ωB97M-V//ωB97X-D3(BJ) gives the gas-phase dissociation SiCl2(SH) → SiCl(SH) + Cl (remark: not checked against measurements) a BDE(0 K) of 2.71 eV.
CCSD(T)//ωB97X-D3(BJ) predicts that dissociative electron attachment to gas-phase TiF₃(OH) yielding F⁻ and TiF₂(OH) (remark: not checked against measurements) has a minimum energy thermochemically required for the reaction at 0 K of 2.43 eV.
B2GP-PLYP-D3(BJ)//ωB97X-D3(BJ) predicts that the gas-phase dissociative ionization e⁻ + MoCl(NCMe)2 → Mo(NCMe)2⁺ + Cl + 2 e⁻ (NCMe: acetonitrile) (remark: not checked against measurements) has a minimum energy thermochemically required for the reaction at 0 K of 8.28 eV.
transition-state theory on r2SCAN+rVV10 (no better than guessing on published processes) gives the initial uptake of bis(ethylbenzene)molybdenum after the inhibitor butanal (100 Pa; a layer with a one-molecule gap in each cell wherever it stays) on clean TiN(100) versus amorphous Al₂O₃ with a surface OH density of 7.2 per nm² (gas-phase precursor at a pressure of 10 Pa) (remark: this method missed its lab check on sticking probabilities; first steps on ideal surfaces, not a film's selectivity; one patch of a glass that a learned potential made; the slab has a lower form; this approach missed its lab check on selectivity; uptake on Al2O3 is rough; uptake on TiN(100) is rough) a log₁₀ of the uptake selectivity ratio, TiN(100) over Al₂O₃, at 150 °C of -8.0.
BEEF-vdW on rev-vdW-DF2 geometries gives an ordered monolayer of the carboxylic acid C13H26O2 (R-COOH → RCOO* + ½ H2, R = dodecyl) on pristine Cu(100) (4.51 molecules/nm², 2 per cell) (remark: this kind of calculation missed its lab check; such changes were mostly too negative) a Φ_coated − Φ_uncoated of -0.60 eV.
ωB97X-D3(BJ) gives gaseous ZrCl2(NH2)2⁺ (doublet, cation of: diamidodichlorozirconium) a minimum Hirshfeld spin population on a single amido ligand of 0.51 and a highest Hirshfeld fragment spin population among the amido ligands of 0.55.
ωB97M-V//PBE0-D3(BJ) gives the gas-phase reaction Ti(NMe2)4(NHMe2) → Ti(NMe2)4 + HNMe2 (remark: not checked against measurements; a ligand is only loosely held) a reaction enthalpy for bond cleavage at 298 K of 21.9 kJ mol⁻¹, a free energy change ΔG for the reaction at 298 K, 1 bar of -24 kJ mol⁻¹, a free energy change ΔG for the reaction at 500 K, 1 bar of -59 kJ mol⁻¹ and a free energy change ΔG for the reaction at 700 K, 1 bar of -92 kJ mol⁻¹.
r2SCAN+rVV10 predicts that the reaction Si-O + NH3 → Si-NH2 + H-O of one molecule with one Si-O bond in SiOₓ glass (x = 1.75, simulated as Si₄₀O₇₀) (at one 1.63 Å bond picked for a low product, with the attacked Si bonded to 4 O, and the leaving O to 2 Si at an angle of 139° to the bond, in the product) (remark: the glass is a bond-switching model) has a partial charge of the attacked silicon from Bader analysis of 3.23 e, a Bader charge on the leaving O atom of -1.49 e, a net Bader charge on the reacting molecule's N of -1.65 e and a Bader effective charge of the H atom that undergoes transfer of 0.65 e.
r2SCAN predicts that the point defect v_Al in Al₃V [I4/mmm, No. 139] (tetragonal D0_22-ordered, space group I4/mmm (No. 139)) (remark: this method missed its lab check on diffusion in compounds; uses lower magnetic states in which it wasn't relaxed) has a migration barrier perpendicular to the c axis of 0.79 eV, a basal-plane diffusion activation energy Q, E_f + E_m, stoichiometric composition at 300 °C of 2.75 eV, a migration energy in the basal plane, referenced to the lowest-energy metastable state on the migration path of 0.56 eV, a c-axis migration barrier of 1.26 eV and a Q∥c (formation plus migration), stoichiometric crystal at 300 °C of 3.22 eV.
LAK on r2SCAN geometries predicts that an O atom (neighbours Ga at 1.89 Å (which has 4 O), In at 2.09 Å (6 O), Zn at 2.18 Å (3 O), In at 2.18 Å (6 O); 2.99 Å from the defect) at interstitial H (charge -1; as H on metal; nearest metals Zn at 1.5 Å, Ga at 2.5 Å, Ga at 2.7 Å, In at 2.9 Å and Ga at 3.0 Å) in amorphous InGaZnO4 (cooled at 3 K/ps) (remark: such values missed their lab check; a learned potential made the glass; usually not the lowest form at this charge; includes a lasting rearrangement of the glass) has a ¹⁷O C_Q of 3.50 MHz and an EFG asymmetry parameter η of 0.54.
r2SCAN predicts that Y-doped monoclinic HfO₂ (P21/c) with Y on 6.25% of cation sites and charge-compensating vacancies on 1.56% of O sites (in-plane cell vectors of the polar phase's (001) plane scaled by -3% biaxial strain, own orientation of lowest energy, one special quasi-random Hf₃₀Y₂O₆₃ cell) (remark: not checked against measurements) has an average clamped static dielectric constant of 16.5, a strain-clamped static relative permittivity normal to the film, longest cell axis out of plane and unique twofold axis in plane of 14.6, an average high-frequency dielectric constant ε_∞ of 4.54, a minimum principal value of the static relative permittivity tensor at fixed strain of 14.2, an intermediate principal static dielectric constant at constant strain of 17.2 and a maximum principal value of the clamped static dielectric tensor (constant strain) of 18.2.
r2SCAN+rVV10 gives a C atom (bonded to 2 H, O and C; one of 2 alike) of gaseous ethylene glycol (isolated molecule) a minimum C–H bond length of 1.09 angstrom, a longest C–H bond length of 1.10 angstrom, a r(C-O) of 1.42 angstrom and a d(C–C) of 1.51 angstrom.
LAK on r2SCAN geometries predicts that a Zn atom (neighbours O at 1.96, 2.04, 2.12 and 2.19 Å; H at 1.70 Å; nearest metal Zn at 2.86 Å; 1.7 Å from the defect) at interstitial H (charge 0; as H on metal; nearest metals Zn at 1.7 Å, Zn at 1.7 Å, Zn at 2.6 Å, Zn at 3.3 Å and Ga at 3.4 Å) in amorphous InGaZnO_x (In/Ga/Zn molar ratio 1/3/6) (remark: a learned potential made the glass; the structure isn't a minimum in HSE06; this form is never the stable one in HSE06) has a s-projected atomic spin population (PAW sphere) of 0.008 electrons, a spin-up minus spin-down p occupancy of the atom's PAW sphere of 0.011 electrons and a spin-up minus spin-down d occupation in the atom's PAW sphere of 0.023 electrons.
optB88-vdW//rev-vdW-DF2 predicts that CH₃CH₂CH₂C* on Ru(101̄1) (remark: the same calculation in rev-vdW-DF2 missed its lab check) has an E_form using CH₄ gas and H₂ gas as references of 1.56 eV.
HSE06 gives interstitial H near the interface of Si3N4 on the polar faces of Al0.25Ga0.75N (1.7 Å into the amorphous Si3N4 from interface 1, the metal face, (0001), of Al0.25Ga0.75N against Si3N4, bonded to 1 N at charge +1, bonded to 1 Ga at charge -1) (remark: one site in one model) a net spin magnetic moment in charge state -1 of 0.00 μB, a d_min of the H atom (bond to Ga, q = -1) of 1.55 angstrom and an IAO-based partial atomic charge on H at total charge -1 of -0.15 e.
r2SCAN predicts that the nonpolar orthorhombic Pbcn polymorph of HfO₂ at an Ca cation fraction of 3.12% and a compensating O-vacancy site fraction of 1.56% (in-plane cell vectors of the polar phase's (001) plane scaled by -3% biaxial strain, own orientation of lowest energy, one special quasi-random Hf₃₁CaO₆₃ cell) (remark: not checked against measurements) has a min(a_pc, b_pc, c_pc) of 4.883 angstrom, an intermediate pseudocubic lattice parameter of 5.093 angstrom and a longest pseudocubic lattice parameter of 5.807 angstrom.
optB88-vdW//r2SCAN+rVV10 predicts that ethanol adsorbed on amorphous HfO₂ with 6.7 OH/nm² (supercell area of 1.19 nm²) (remark: not checked against measurements; one patch of a glass that a learned potential made) has an adsorption energy for molecular (undissociated) adsorption, negative if favorable of -1.20 eV.
r2SCAN+rVV10 gives Ag_3 cluster on graphene (most favorable lying-down configuration) a shortest Ag-Ag distance in the cluster of 2.65 angstrom, a nearest-neighbour distance to surface C of 2.76 angstrom, a total Bader charge of the cluster of 0.58 e, a net spin magnetization of the cluster by Hirshfeld partitioning of 0.2 μB and a cluster–substrate binding energy excluding the relaxation of the detached cluster (positive = bound) of 0.79 eV.
HSE06 on r2SCAN geometries predicts that a Zn atom (bonded to 3 O; to 4 O without the defect; 2.00 Å from the defect) at an O vacancy (charge 0; the missing O was bonded to 2 In and 3 Zn; nearest metals Zn at 2.0 Å, In at 2.0 Å, Zn at 2.1 Å, In at 2.2 Å and Zn at 2.5 Å) in non-crystalline In-Zn oxide of metal composition In:Zn = 1:2 (remark: such values missed their lab check; a learned potential made the glass; it may ionize in a larger cell) has a zinc-67 quadrupolar coupling C_Q of 17.3 MHz.
CCSD(T)//ωB97X-D3(BJ) predicts that the gas-phase dissociation V(O)Me → VO + CH3 (remark: not checked against measurements; some of this molecule's thresholds have a large triples correction) has a BDE(0 K) of 2.37 eV.
HSE06 gives an O vacancy in a stack of amorphous HfO2 and amorphous SiO2 between TiN(001) electrodes with 1.7 more O per nm² (4.1 Å from the electrode's outer plane at interface 2 (with the amorphous SiO2), in the amorphous SiO2, at a site bonded to 2 Si, 8.6×10¹³ per cm²) (remark: one site in one model; only its sign was checked against measurements) a change in electron barrier height, ΔΦ_B,n (positive = higher EWF) of 0.11 eV.
HSE06 gives interstitial Si inside the layer in free-standing monolayer 2H-WSe2 (remark: the same atoms are lower as another defect; such sites, shapes and spins missed their lab check) a total magnetic moment (spin only) in charge state -1 of 1 μB, a shortest Si–Se interatomic distance at charge -1 of 2.24 angstrom and an atomic charge of Si by Bader partitioning, total charge -1 of 1.12 e.
PBE0-D3(BJ)//ωB97X-D3(BJ) gives the gas-phase dissociative ionization e⁻ + OsI2 → OsI + I⁺ + 2 e⁻ (remark: not checked against measurements; includes a large, rough spin-orbit shift) a minimum energy thermochemically required for the reaction at 0 K of 13.43 eV.
RPBE on r2SCAN geometries gives the recoil ejection of SiH from the surface of H-terminated Si₀.₅Ge₀.₅(100)-(2×1) (one H per dimer atom) (kick 25° from the outward normal at a random open azimuth to the group SiH as a whole, which has 3 Si-Ge bonds to the surface and whose Si lies 1.47 Å below the highest atom, 1.22 nm² cell at 0 K) (remark: not checked against measurements) an energy to remove a neutral SiH fragment to infinity without any relaxation of 5.66 eV.
RPBE//rev-vdW-DF2 gives the reaction HF* → F* + H* on Ni/Si-terminated NiSi(010) (axes b < a < c) (remark: the saddle is mainly another motion than the bond's breaking) an activation energy (E_a) relative to the adsorbed reactant state of 0.12 eV and an apparent activation barrier, referenced to the gas-phase reactant of 0.12 eV.
r2SCAN gives an In atom (bonded to 5 O; 3.19 Å from the defect) at interstitial H (charge -1; as H on metal; nearest metals Ga at 1.6 Å, Ga at 2.1 Å, Ga at 3.1 Å, In at 3.2 Å and In at 3.2 Å) in amorphous In-Ga-Zn oxide (In:Ga:Zn = 3:1:1) (remark: not checked against measurements; a learned potential made the glass; usually not the lowest form at this charge; without the cell's charged background, about 0.2 eV higher per unit of positive charge; with the core hole its sign may differ) an In 1s binding energy shift in the initial-state approximation, relative to the In mean in the pristine film of -0.05 eV and an In 1s BE shift (initial state only, same atom, defective minus pristine) of -0.29 eV.
HSE06 on r2SCAN geometries predicts that an In atom (neighbours O at 2.11, 2.13, 2.14, 2.19 and 2.27 Å; nearest metal In at 3.12 Å; 5.43 Å from the defect) at an O vacancy holding one H (charge 0; as H on metal; the missing O was bonded to 4 In; nearest metals In at 1.9 Å, In at 2.3 Å, Zn at 2.6 Å, In at 2.8 Å and In at 2.9 Å) in amorphous InGaZnO_x (In/Ga/Zn molar ratio 10/1/1) (remark: not checked against measurements; a learned potential made the glass; it may ionize in a larger cell; this method's Ga and In couplings were 30 to 70% too small in two measured radicals; the isotropic part lacks core polarization; this form is never the stable one in HSE06) has an isotropic part of the ¹¹⁵In hyperfine tensor of 71.2 MHz, a ¹¹⁵In HFCC (smallest-magnitude principal component) of 70.6 MHz, a middle eigenvalue of the In-115 hyperfine matrix (ordered by magnitude) of 71.1 MHz and a ¹¹⁵In hyperfine interaction along the principal axis of strongest coupling of 72.0 MHz.
HSE06 predicts that interstitial C in rhombohedral YOF [R-3m] (with the pure elements as reservoirs) (remark: a lower state may be missing; not checked against measurements) has a formation energy (E_F = E_g/2) of 5.66 eV, a most stable charge state with the Fermi level at midgap of 2 e, a formation energy in the +4 charge state with the Fermi level at the valence band maximum of -6.71 eV, a formation energy in the +2 charge state with the Fermi level at the valence band maximum of -0.97 eV, a formation energy in the +1 charge state with the Fermi level at the valence band maximum of 2.36 eV and a formation energy in the 0 charge state with the Fermi level at the valence band maximum of 6.41 eV.
r2SCAN predicts that wurtzite ZnO co-doped with Li (16.7% of cation sites) and Y (16.7% of cation sites) (zero pressure, one Zn₃₂Li₈Y₈O₄₈ SQS) (remark: not checked against measurements) has a κ_⊥ (static, perpendicular to c, fixed strain) of 10.05 and a low-frequency dielectric constant for E ∥ c, clamped cell of 12.93.
r2SCAN on HSE06 geometries predicts that V_N–Si_N in beta-Si₃N₄ (charge -1, spin 1/2, on the N site with 3 Si at a mean 1.74 Å and the N site with 3 Si at a mean 1.74 Å, about C1 symmetry, nucleus: N with 3 Si at 1.73 to 1.74 Å, 6.03 Å from the atom with the most spin) (remark: this charge is never the stable one) has a ¹⁴N NQCC of -2.51 MHz and a local spin population from Voronoi analysis of 0.017 electrons.
HSE06 gives the point defect Ta_Al in ordered In₀.₁₂₅Al₀.₈₇₅N [Cm, No. 8] (chemically ordered alloy, 4b site, 4 N neighbors, mean bond length 1.90 Å) a most positive stable charge of 2 e and a lowest value of q among the stable charge states of 0.00 e.
a mean-field microkinetic model on r2SCAN+rVV10//rev-vdW-DF2 (worse than guessing on published processes) predicts that the AB-type thermal ALD process for Ir on Ir(211) (A = Ir(C2H4)2Cp, B = H₂O) (doses: 10 Pa for 2 s then 100 Pa for 10 s, with 5 s purges) (remark: this model missed its lab check; every site acts as a step edge in the model; the precursor already loosens a ligand as it lands; the model has no sink for the precursor's carbon, so any that stays limits growth; no growth of Ir, with solid C favoured; that may be false, as this functional puts deposition too far uphill) has a net Ir deposition per ALD cycle at 200 °C of 0.00 atoms/nm².